First-principles data

We ran PET-MAD-S 1.6 (machine-learned potential) on Cs2BrClF4 [P2/m] and found that its formation energy is -1.9 eV per atom.